Calculated properties

- VSi2 (vanadium disilicide) in P6_222, He at a vacancy trap on the Si sublattice, 7 Si and 5 V around the helium atom: DFT (r2SCAN) (remark: rough, from a coarse k-mesh) relaxation volume 2.2 Å³
- BN (boron nitride) in F-43m, S_{N}–C_{B}, minimum-energy configuration at every charge state: DFT (r2SCAN) (remark: the pair may not be bound; not checked against measurements) relaxation volume (charge +2, Fermi level at the valence band top) 8.7 Å³, relaxation volume (charge +2, Fermi level at the conduction band bottom) 9.7 Å³, slope of the formation energy with tensile biaxial strain in the (001) plane (charge +2, Fermi level at the valence band top) -333 meV/%, slope of the formation energy with tensile strain under uniaxial stress along [110] (charge +2, Fermi level at the valence band top) -168 meV/%
- cubic scandium sesquioxide in Ia-3, Ag_{i}, most stable configuration on the diffusion path: DFT (r2SCAN) (remark: a rival form or path lies close; not checked against measurements) relaxation volume (charge +1, Fermi level at the valence band top) 14.3 Å³, relaxation volume (charge +1, Fermi level at the conduction band bottom) 15.6 Å³
- HfZrO4 (hafnium zirconate) in Pc, W_{Hf}–Si_{Hf}, ordered alloy, lowest-energy configuration for each charge state: hybrid DFT (HSE06) (remark: energies and stresses disagree on it; not checked against measurements) relaxation volume (charge +2, Fermi level at the valence band top) -4.4 Å³, relaxation volume (charge +2, Fermi level at the conduction band bottom) -0.9 Å³
- wurtzite gallium mononitride, F_{i}–Ca_{Ga}, minimum-energy configuration at every charge state: hybrid DFT (HSE06) (remark: not checked against measurements) relaxation volume (charge -1, Fermi level at the valence band top) 18.0 Å³, relaxation volume (charge -1, Fermi level at the conduction band bottom) 11.9 Å³, slope of the formation energy with tensile biaxial strain in the (001) plane (charge -1, Fermi level at the valence band top) -354 meV/%, slope of the formation energy with tensile strain under uniaxial stress along [100] (charge -1, Fermi level at the valence band top, minimum over orientations) -135 meV/%, slope of the formation energy with tensile strain under uniaxial stress along [100] (charge -1, Fermi level at the valence band top, maximum over orientations) -108 meV/%
- 4H-SiC in P63mc, B on C's site next to Mg on Si's site, in its lowest form at each charge: DD-r²SCAN (remark: not checked against measurements) relaxation volume (charge -1, Fermi level at the valence band top) 11.5 Å³, relaxation volume (charge -1, Fermi level at the conduction band bottom) 11.1 Å³, slope of the formation energy with tensile biaxial strain in the (001) plane (charge -1, Fermi level at the valence band top) -226 meV/%, slope of the formation energy with tensile strain under uniaxial stress along [100] (charge -1, Fermi level at the valence band top, minimum over orientations) -166 meV/%, slope of the formation energy with tensile strain under uniaxial stress along [100] (charge -1, Fermi level at the valence band top, maximum over orientations) -52 meV/%
- wurtzite beryllium monoxide in P6_3mc, V_{O}–Cl_{O}, most stable configuration on the diffusion path: hybrid DFT (HSE06) (remark: a rival form or path lies close; not checked against measurements) relaxation volume (charge +1, Fermi level at the valence band top) 8.8 Å³, relaxation volume (charge +1, Fermi level at the conduction band bottom) 16.8 Å³
- β-gallium sesquioxide in C2/m, Sn_{Ga}–N_{O}, minimum-energy configuration at every charge state: DD-r²SCAN (remark: not checked against measurements) relaxation volume (charge 0) 8.9 Å³, slope of the formation energy with tensile biaxial strain in the (001) plane (charge 0) -163 meV/%, slope of the formation energy with tensile strain under uniaxial stress along [100] (charge 0) -44 meV/%
- diamond-cubic germanium in Fd-3m, S_{Ge}–N_{Ge}, minimum-energy configuration at every charge state: DFT (r2SCAN) relaxation volume (charge +1, Fermi level at the valence band top) -17.9 Å³, relaxation volume (charge +1, Fermi level at the conduction band bottom) -10.5 Å³, slope of the formation energy with tensile biaxial strain in the (001) plane (charge +1, Fermi level at the valence band top) 104 meV/%, slope of the formation energy with tensile strain under uniaxial stress along [110] (charge +1, Fermi level at the valence band top, minimum over orientations) -24 meV/%, slope of the formation energy with tensile strain under uniaxial stress along [110] (charge +1, Fermi level at the valence band top, maximum over orientations) 127 meV/%
- zinc-blende gallium monophosphide, Sc_{Ga}, minimum-energy configuration at every charge state: DFT (r2SCAN) (remark: not checked against measurements) relaxation volume (charge 0) 11.8 Å³, slope of the formation energy with tensile biaxial strain in the (001) plane (charge 0) -74 meV/%, slope of the formation energy with tensile strain under uniaxial stress along [110] (charge 0) -36 meV/%
- diamond (carbon), C_{i}–Mg_{C}, minimum-energy configuration at every charge state: DFT (r2SCAN) relaxation volume (charge -1, Fermi level at the valence band top) 19.7 Å³, relaxation volume (charge -1, Fermi level at the conduction band bottom) 18.9 Å³, slope of the formation energy with tensile biaxial strain in the (001) plane (charge -1, Fermi level at the valence band top, minimum over orientations) -1192 meV/%, slope of the formation energy with tensile biaxial strain in the (001) plane (charge -1, Fermi level at the valence band top, maximum over orientations) -590 meV/%, slope of the formation energy with tensile strain under uniaxial stress along [110] (charge -1, Fermi level at the valence band top, minimum over orientations) -646 meV/%, slope of the formation energy with tensile strain under uniaxial stress along [110] (charge -1, Fermi level at the valence band top, maximum over orientations) -231 meV/%
- zinc-blende indium monophosphide in F-43m, Ni_{In}, minimum-energy configuration at every charge state: hybrid DFT (HSE06) relaxation volume (charge 0) -18.5 Å³, slope of the formation energy with tensile biaxial strain in the (001) plane (charge 0) 74 meV/%, slope of the formation energy with tensile strain under uniaxial stress along [110] (charge 0) 37 meV/%
- zinc-blende GaAs in F-43m, Ga on As's site next to Mg on Ga's site, in its lowest form at each charge: hybrid DFT (HSE06) relaxation volume (charge 0) 13.9 Å³, slope of the formation energy with tensile biaxial strain in the (001) plane (charge 0, minimum over orientations) -91 meV/%, slope of the formation energy with tensile biaxial strain in the (001) plane (charge 0, maximum over orientations) -62 meV/%, slope of the formation energy with tensile strain under uniaxial stress along [110] (charge 0, minimum over orientations) -93 meV/%, slope of the formation energy with tensile strain under uniaxial stress along [110] (charge 0, maximum over orientations) 4 meV/%
- baddeleyite (zirconium(IV) oxide), Ge_{Zr}–Cl_{O}, minimum-energy configuration at every charge state: hybrid DFT (HSE06) (remark: not checked against measurements) relaxation volume (charge +1, Fermi level at the valence band top) 6.9 Å³, relaxation volume (charge +1, Fermi level at the conduction band bottom) 6.3 Å³, slope of the formation energy with tensile biaxial strain in the (001) plane (charge +1, Fermi level at the valence band top) 61 meV/%, slope of the formation energy with tensile strain under uniaxial stress along [100] (charge +1, Fermi level at the valence band top) 11 meV/%
- α-quartz SiO2 in P3221, Hf on Si's site next to Zr on Si's site, in its lowest form at each charge: DD-r²SCAN (remark: the pair may not be bound; not checked against measurements) relaxation volume (charge 0) 41.5 Å³, slope of the formation energy with tensile biaxial strain in the (001) plane (charge 0) -183 meV/%, slope of the formation energy with tensile strain under uniaxial stress along [100] (charge 0, minimum over orientations) -120 meV/%, slope of the formation energy with tensile strain under uniaxial stress along [100] (charge 0, maximum over orientations) -43 meV/%
- C-type yttrium sesquioxide, Sb_{Y}, minimum-energy configuration at every charge state: hybrid DFT (HSE06) (remark: not checked against measurements) relaxation volume (charge +2, Fermi level at the valence band top) -8.9 Å³, relaxation volume (charge +2, Fermi level at the conduction band bottom) 0.4 Å³, slope of the formation energy with tensile biaxial strain in the (001) plane (charge +2, Fermi level at the valence band top) 84 meV/%, slope of the formation energy with tensile strain under uniaxial stress along [110] (charge +2, Fermi level at the valence band top, minimum over orientations) 21 meV/%, slope of the formation energy with tensile strain under uniaxial stress along [110] (charge +2, Fermi level at the valence band top, maximum over orientations) 47 meV/%
- Al3Pt2 in P-3m1, V_{Al}–O_{i}, Al(1a) vacancy: DFT (r2SCAN) (remark: only metastable, as the same atoms are lower as a pair) relaxation volume (180-site supercell) 3.0 Å³, distance from the defect atom to the nearest Al atom 1.83 Å, distance from the O defect atom to the center of the vacant site 2.44 Å, Bader charge of the O defect atom -1.65 e
- wurtzite aluminium nitride, Mg_{Al}–C_{N}, minimum-energy configuration at every charge state: DD-r²SCAN (remark: the pair may not be bound; not checked against measurements) relaxation volume (charge -2, Fermi level at the valence band top) 9.6 Å³, relaxation volume (charge -2, Fermi level at the conduction band bottom) -4.4 Å³, slope of the formation energy with tensile biaxial strain in the (001) plane (charge -2, Fermi level at the valence band top) -494 meV/%, slope of the formation energy with tensile strain under uniaxial stress along [100] (charge -2, Fermi level at the valence band top) -176 meV/%
- monoclinic HfO2 in P21/c, Nb on Hf's site next to Sn on Hf's site, in its lowest form at each charge: DFT (r2SCAN) (remark: not checked against measurements) relaxation volume (charge 0) -0.2 Å³
- alpha-Al2O3 in R-3c, Hf on Al's site next to a vacancy of Al, in its lowest form at each charge: DD-r²SCAN (remark: not checked against measurements) relaxation volume (charge -1, Fermi level at the valence band top) 13.0 Å³, relaxation volume (charge -1, Fermi level at the conduction band bottom) 5.0 Å³
- Al3Ti (titanium trialuminide) in I4/mmm, V_{Al}–O_{i}, vacancy on the 2b Al site, in a hole beside the vacant site, D022 structure: DFT (r2SCAN) relaxation volume (256-site supercell) 3.0 Å³, distance from the defect atom to the nearest Al atom 1.94 Å, distance from the O defect atom to the center of the vacant site 2.01 Å, Bader charge of the O defect atom -1.68 e
- hafnon (hafnium(IV) silicate), H_{i}–Al_{Si}, minimum-energy configuration at every charge state: DD-r²SCAN (remark: not checked against measurements) relaxation volume (charge +1, Fermi level at the valence band top) 6.2 Å³, relaxation volume (charge +1, Fermi level at the conduction band bottom) 10.1 Å³
- zincite (zinc monoxide), Hg_{Zn}, minimum-energy configuration at every charge state: DFT (r2SCAN) (remark: not checked against measurements) relaxation volume (charge 0) 9.4 Å³, slope of the formation energy with tensile biaxial strain in the (001) plane (charge 0) -85 meV/%, slope of the formation energy with tensile strain under uniaxial stress along [100] (charge 0) -22 meV/%
- rock-salt ZrN in Fm-3m, Be on Zr's site: RPBE (remark: not checked against measurements) relaxation volume -3.8 Å³, slope of the formation energy with tensile biaxial strain in the (001) plane 88 meV/%, slope of the formation energy with tensile strain under uniaxial stress along [100] 36 meV/%
- NiSi2 (nickel disilicide) in Fm-3m, He_{i}, lowest-energy site, He coordinated by 8 Si and 6 Ni: DFT (r2SCAN) (remark: rough, from a coarse k-mesh) relaxation volume 4.3 Å³
- c-elemental silicon, Pt_{Si}–B_{Si}, minimum-energy configuration at every charge state: hybrid DFT (HSE06) relaxation volume (charge -1, Fermi level at the valence band top) -22.0 Å³, relaxation volume (charge -1, Fermi level at the conduction band bottom) -19.2 Å³, slope of the formation energy with tensile biaxial strain in the (001) plane (charge -1, Fermi level at the valence band top) 169 meV/%, slope of the formation energy with tensile strain under uniaxial stress along [110] (charge -1, Fermi level at the valence band top, minimum over orientations) 27 meV/%, slope of the formation energy with tensile strain under uniaxial stress along [110] (charge -1, Fermi level at the valence band top, maximum over orientations) 131 meV/%
- HfSi2 in Cmcm, Cl on Si's site near Si on Hf's site: DFT (r2SCAN) relaxation volume (216-site supercell) 9.9 Å³, distance from the defect atom to the nearest Hf atom 2.57 Å, Bader charge of the Cl defect atom -0.82 e
- LuSi (lutetium monosilicide) in Cmcm, V_{Lu}–C_{i}, in a hole beside the vacant site: DFT (r2SCAN) (remark: probably only metastable against splitting into two defects) relaxation volume (192-site supercell) 2.1 Å³, distance from the defect atom to the nearest Si atom 1.95 Å, distance from the C defect atom to the center of the vacant site 2.09 Å, Bader charge of the C defect atom -2.23 e
- ZnTe in F-43m, vacancy of Zn next to a vacancy of Zn, in its lowest form at each charge: DFT (r2SCAN) (remark: the pair may not be bound; not checked against measurements) relaxation volume (charge -3, Fermi level at the valence band top) -28.9 Å³, relaxation volume (charge -3, Fermi level at the conduction band bottom) -77.5 Å³, slope of the formation energy with tensile biaxial strain in the (001) plane (charge -3, Fermi level at the valence band top, minimum over orientations) 72 meV/%, slope of the formation energy with tensile biaxial strain in the (001) plane (charge -3, Fermi level at the valence band top, maximum over orientations) 102 meV/%, slope of the formation energy with tensile strain under uniaxial stress along [110] (charge -3, Fermi level at the valence band top, minimum over orientations) 27 meV/%, slope of the formation energy with tensile strain under uniaxial stress along [110] (charge -3, Fermi level at the valence band top, maximum over orientations) 75 meV/%
- Re (rhenium) in P6_3/mmc, F_{i} migration, rate-limiting transition state for 3D diffusion, F adjacent to 4 Re: DFT (r2SCAN) (remark: rough, from a coarse k-mesh) relaxation volume 13.0 Å³
- zinc-blende gallium(III) antimonide, V_{Sb}, minimum-energy configuration at every charge state: DD-r²SCAN (remark: not checked against measurements) relaxation volume (charge +1, Fermi level at the valence band top) -11.3 Å³, relaxation volume (charge +1, Fermi level at the conduction band bottom) 11.9 Å³, slope of the formation energy with tensile biaxial strain in the (001) plane (charge +1, Fermi level at the valence band top, minimum over orientations) 16 meV/%, slope of the formation energy with tensile biaxial strain in the (001) plane (charge +1, Fermi level at the valence band top, maximum over orientations) 102 meV/%, slope of the formation energy with tensile strain under uniaxial stress along [110] (charge +1, Fermi level at the valence band top, minimum over orientations) -10 meV/%, slope of the formation energy with tensile strain under uniaxial stress along [110] (charge +1, Fermi level at the valence band top, maximum over orientations) 109 meV/%
- TaN (tantalum(III) nitride) in P-6m2, P at a vacancy trap on the N sublattice, 6 Ta and 8 N around the phosphorus atom: DFT (r2SCAN) (remark: rough, from a coarse k-mesh) relaxation volume 10.3 Å³